Calculated properties

an isolated pair of neutral Se and Rh atoms (lowest electronic state found, classical scattering by the repulsive part of the potential, by centre-of-mass energy) was studied in scalar-relativistic ωB97M-V (remark: not checked against measurements), where its momentum transfer cross-section σmt at a collision energy of 100 eV equals 4.42 Å², its momentum transfer cross-section σmt at a collision energy of 300 eV equals 2.90 Å², its momentum transfer cross-section σmt at a collision energy of 1000 eV equals 1.59 Å² and its momentum transfer cross-section σmt at a collision energy of 3000 eV equals 0.837 Å².
an isolated system of one neutral hydrogen atom and one neutral yttrium atom (lowest electronic state found, classical scattering by the repulsive part of the potential, by centre-of-mass energy) was studied in scalar-relativistic r²SCAN (remark: not checked against measurements), where its momentum transfer cross-section σmt at a collision energy of 100 eV equals 1.11 Å², its momentum transfer cross-section σmt at a collision energy of 300 eV equals 0.492 Å², its momentum transfer cross-section σmt at a collision energy of 1000 eV equals 0.161 Å² and its momentum transfer cross-section σmt at a collision energy of 3000 eV equals 0.0506 Å².
an isolated system of one neutral silicon atom and one neutral lead atom (lowest electronic state found, classical scattering by the repulsive part of the potential, by centre-of-mass energy) was studied in scalar-relativistic LDA (remark: not checked against measurements), where its momentum transfer cross-section σmt at a collision energy of 100 eV equals 4.16 Å², its momentum transfer cross-section σmt at a collision energy of 300 eV equals 2.59 Å², its momentum transfer cross-section σmt at a collision energy of 1000 eV equals 1.39 Å² and its momentum transfer cross-section σmt at a collision energy of 3000 eV equals 0.695 Å².
Within scalar-relativistic MP2, an isolated system of one neutral neon atom and one neutral silver atom (lowest electronic state found, classical scattering by the repulsive part of the potential, by centre-of-mass energy) (remark: not checked against measurements) is found to have a momentum transfer cross-section σmt at a collision energy of 100 eV of 3.31 Å², a momentum transfer cross-section σmt at a collision energy of 300 eV of 1.94 Å², a momentum transfer cross-section σmt at a collision energy of 1000 eV of 0.961 Å² and a momentum transfer cross-section σmt at a collision energy of 3000 eV of 0.451 Å².